Within r2SCAN, Co4V3LiSb4 (No. 121) is found to have an electrons per atom (filled shells, Sb 5p) of 3.8 and a band centre from the valence band top (filled shells, Sb 5p) of -3.51 eV.